Computed values

When CH2CHI adsorbed on Cu(111) is calculated with detailed balance with unit sticking on r2SCAN+rVV10//rev-vdW-DF2 (remark: the same calculation in rev-vdW-DF2 missed its lab check on binding energies), the log10 of the desorption rate constant in s⁻¹ (200 °C) is 8.2, the log10 of the desorption rate constant in s⁻¹ (300 °C) is 9.5 and the log10 of the desorption rate constant in s⁻¹ (400 °C) is 10.4.
We ran detailed balance with unit sticking on r2SCAN+rVV10//rev-vdW-DF2 on AlH₂(CH₂CHCH₂)(ads) on NiAl(110) with Al/Ni termination (remark: the same calculation in rev-vdW-DF2 missed its lab check on binding energies) and found that its log10 of the desorption rate constant in s⁻¹ (200 °C) is -7.6, its log10 of the desorption rate constant in s⁻¹ (300 °C) is -3.2 and its log10 of the desorption rate constant in s⁻¹ (400 °C) is -0.2.
When Ru(101̄1) with adsorbed HCOOH is calculated with detailed balance with unit sticking on optB88-vdW//rev-vdW-DF2 (remark: the same calculation in rev-vdW-DF2 missed its lab check on binding energies), the log10 of the desorption rate constant in s⁻¹ (200 °C) is 7.0, the log10 of the desorption rate constant in s⁻¹ (300 °C) is 8.9 and the log10 of the desorption rate constant in s⁻¹ (400 °C) is 10.2.
We ran detailed balance with unit sticking on optB88-vdW//rev-vdW-DF2 on HCHO adsorbed on Mo(321) (remark: the same calculation in rev-vdW-DF2 missed its lab check on binding energies) and found that its log10 of the desorption rate constant in s⁻¹ (200 °C) is -8.5, its log10 of the desorption rate constant in s⁻¹ (300 °C) is -4.0 and its log10 of the desorption rate constant in s⁻¹ (400 °C) is -0.9.
When Co(0001) with adsorbed CH₃CCH is calculated with detailed balance with unit sticking on r2SCAN+rVV10//rev-vdW-DF2 (remark: the same calculation in rev-vdW-DF2 missed its lab check on binding energies), the log10 of the desorption rate constant in s⁻¹ (200 °C) is -14.1, the log10 of the desorption rate constant in s⁻¹ (300 °C) is -8.6 and the log10 of the desorption rate constant in s⁻¹ (400 °C) is -4.8.
When AlHCl₂ on Al-terminated γ-TiAl(110) is calculated with detailed balance with unit sticking on RPBE//rev-vdW-DF2 (remark: the same calculation in rev-vdW-DF2 missed its lab check on binding energies), the log10 of the desorption rate constant in s⁻¹ (200 °C) is 3.6, the log10 of the desorption rate constant in s⁻¹ (300 °C) is 5.9 and the log10 of the desorption rate constant in s⁻¹ (400 °C) is 7.5.
When CH4 adsorbed on Co/Si-terminated CoSi2(110) is calculated with detailed balance with unit sticking on optB88-vdW//rev-vdW-DF2 (remark: the same calculation in rev-vdW-DF2 missed its lab check on binding energies), the log10 of the desorption rate constant in s⁻¹ (200 °C) is 10.8, the log10 of the desorption rate constant in s⁻¹ (300 °C) is 11.0 and the log10 of the desorption rate constant in s⁻¹ (400 °C) is 11.1.
We ran detailed balance with unit sticking on rev-vdW-DF2 on Rh(111) with adsorbed PH₃ (remark: this method missed its lab check on binding energies) and found that its log10 of the desorption rate constant in s⁻¹ (200 °C) is -1.8, its log10 of the desorption rate constant in s⁻¹ (300 °C) is 1.1 and its log10 of the desorption rate constant in s⁻¹ (400 °C) is 3.2.
We ran detailed balance with unit sticking on RPBE//rev-vdW-DF2 on IrF₅ adsorbate on IrSi(011) with Si termination, indexed with axes b < a < c (remark: the same calculation in rev-vdW-DF2 missed its lab check on binding energies; some starts fell apart, so it may be short-lived) and found that its log10 of the desorption rate constant in s⁻¹ (200 °C) is -27.7, its log10 of the desorption rate constant in s⁻¹ (300 °C) is -19.7 and its log10 of the desorption rate constant in s⁻¹ (400 °C) is -14.1.
We ran detailed balance with unit sticking on r2SCAN+rVV10//rev-vdW-DF2 on atomic Cl adsorbed on Al-terminated θ-CuAl2(001) (remark: the same calculation in rev-vdW-DF2 missed its lab check on binding energies) and found that its log10 of the desorption rate constant in s⁻¹ (200 °C) is -27.4, its log10 of the desorption rate constant in s⁻¹ (300 °C) is -20.2 and its log10 of the desorption rate constant in s⁻¹ (400 °C) is -15.2.
When Ir(111) with adsorbed O₂ is calculated with detailed balance with unit sticking on optB88-vdW//rev-vdW-DF2 (remark: the same calculation in rev-vdW-DF2 missed its lab check on binding energies), the log10 of the desorption rate constant in s⁻¹ (200 °C) is 0.2, the log10 of the desorption rate constant in s⁻¹ (300 °C) is 3.0 and the log10 of the desorption rate constant in s⁻¹ (400 °C) is 5.0.
We ran detailed balance with unit sticking on r2SCAN+rVV10//rev-vdW-DF2 on CH2CCCCH2 adsorbed on Ru/Si-terminated CsCl-type RuSi(110) (remark: the same calculation in rev-vdW-DF2 missed its lab check on binding energies) and found that its log10 of the desorption rate constant in s⁻¹ (200 °C) is -9.6, its log10 of the desorption rate constant in s⁻¹ (300 °C) is -4.6 and its log10 of the desorption rate constant in s⁻¹ (400 °C) is -1.1.